{"formula": "Hf4RhIn", "sg": "P4/mmm", "xc": "r²SCAN", "density of states within about 0.2 eV of the Fermi level [states/eV per atom]": 0.602}
{"formula": "full-Heusler MnCo2Si", "xc": "r²SCAN", "density of states within about 0.2 eV of the Fermi level [states/eV per atom]": 0.279, "mean Fermi velocity [10⁵ m/s]": 5.636, "spin polarisation near the Fermi level [%]": 99.04, "largest spin moment on one atom [μB]": 3.149, "expt.": "ordered moment = 3.6 μB (L21, for Mn)"}
{"formula": "ScRhPtZn", "sg": "F-43m", "xc": "MS1", "density of states within about 0.2 eV of the Fermi level [states/eV per atom]": 0.390, "mean Fermi velocity [10⁵ m/s]": 3.959}
{"formula": "HfTa2NbC4", "sg": "Pmmm", "case": "on the lattice of VTa2NbC4", "xc": "HISS", "density of states within about 0.2 eV of the Fermi level [states/eV per atom]": 0.235}
{"formula": "Pt2B", "sg": "P63/mmc", "xc": "r2SCAN+SOC", "density of states within about 0.2 eV of the Fermi level [states/eV per atom]": 0.546}
{"formula": "TaGe2", "sg": "P6222", "xc": "vdW-DF3-opt2", "density of states within about 0.2 eV of the Fermi level [states/eV per atom]": 0.376}
{"formula": "Ta3In", "sg": "P63/mmc", "xc": "r²SCAN", "density of states within about 0.2 eV of the Fermi level [states/eV per atom]": 1.216}
{"formula": "CaLaPdZn2", "sg": "Imm2", "case": "-1.2% biaxial strain in the (100) plane", "xc": "r2SCAN+SOC", "density of states within about 0.2 eV of the Fermi level [states/eV per atom]": 0.639, "energy relative to the unstrained cell [meV/atom]": 2.257, "mean in-plane stress, positive in tension [GPa]": -1.373}
{"formula": "Rh2In2Sn", "sg": "P-3m1", "case": "-1.5% biaxial strain in the (0001) plane", "xc": "mBEEF", "density of states within about 0.2 eV of the Fermi level [states/eV per atom]": 0.396, "energy relative to the unstrained cell [meV/atom]": 7.833, "mean in-plane stress, positive in tension [GPa]": -3.784}
{"formula": "LuSi", "sg": "Cmcm", "xc": "HISS", "density of states within about 0.2 eV of the Fermi level [states/eV per atom]": 0.350, "mean Fermi velocity [10⁵ m/s]": 6.454}
{"formula": "Ru2Cu2Zn3Cd", "sg": "Fmmm", "case": "+2% biaxial strain in the (001) plane", "xc": "GGA-PBEsol", "density of states within about 0.2 eV of the Fermi level [states/eV per atom]": 0.472, "energy relative to the unstrained cell [meV/atom]": 8.556, "mean in-plane stress, positive in tension [GPa]": 4.718}
{"formula": "SrIr2O6", "sg": "P-31m", "xc": "LDA", "density of states within about 0.2 eV of the Fermi level [states/eV per atom]": 0.846, "spin polarisation near the Fermi level [%]": 20.66, "largest spin moment on one atom [μB]": 0.317}
{"formula": "Cu7In", "sg": "Fm-3m", "case": "on the lattice of Pt7In", "xc": "HSE", "density of states within about 0.2 eV of the Fermi level [states/eV per atom]": 0.174}
{"formula": "TaWTi2C4", "sg": "P3m1", "xc": "AM05", "density of states within about 0.2 eV of the Fermi level [states/eV per atom]": 0.600}
{"formula": "YNi4Si", "sg": "Cmmm", "case": "on the lattice of YNi4Al", "xc": "r²SCAN", "density of states within about 0.2 eV of the Fermi level [states/eV per atom]": 0.628, "Drude plasma energy (mean over directions) [eV]": 4.340, "resistivity times mean free path, ρλ (mean over directions) [10⁻¹⁶ Ω m²]": 11.23}
{"formula": "TiRu3", "sg": "Pm-3m", "case": "on the lattice of TiCo3", "xc": "MS-PBEl", "density of states within about 0.2 eV of the Fermi level [states/eV per atom]": 0.869, "mean Fermi velocity [10⁵ m/s]": 5.593}
{"formula": "CaLaPd2As2", "sg": "P-3m1", "case": "+1.2% uniaxial strain along [11-20]", "xc": "LDA", "density of states within about 0.2 eV of the Fermi level [states/eV per atom]": 0.331}
{"formula": "TiTaAl6", "sg": "P4/mmm", "xc": "vdW-DF-C09", "density of states within about 0.2 eV of the Fermi level [states/eV per atom]": 0.281}
{"formula": "Mg3Hf4Zr2", "sg": "P-1", "case": "at 1 GPa", "xc": "HSE", "density of states within about 0.2 eV of the Fermi level [states/eV per atom]": 0.391}
{"formula": "A7 Sb", "case": "+1% biaxial strain in the (11-20) plane", "xc": "HSE12", "remark": "doubtful: the k-mesh, or the interpolation on it, may be too coarse", "density of states within about 0.2 eV of the Fermi level [states/eV per atom]": 0.040}
{"formula": "Hf2Au3Li", "sg": "P4mm", "xc": "LDA", "density of states within about 0.2 eV of the Fermi level [states/eV per atom]": 0.521}
{"formula": "ordered Sn0.5Si0.125Ge0.375", "sg": "R3m", "xc": "HSEsol", "density of states within about 0.2 eV of the Fermi level [states/eV per atom]": 0.050}
{"formula": "YRhPtPd", "sg": "Pmmm", "case": "on the lattice of ScRhPtPd", "xc": "WC", "density of states within about 0.2 eV of the Fermi level [states/eV per atom]": 0.960, "mean Fermi velocity [10⁵ m/s]": 3.716}
{"formula": "HfTiNb8", "sg": "Cmmm", "case": "+3% biaxial strain in the (010) plane", "xc": "GGA-PBEsol", "density of states within about 0.2 eV of the Fermi level [states/eV per atom]": 1.483, "mean in-plane stress, positive in tension [GPa]": 2.747}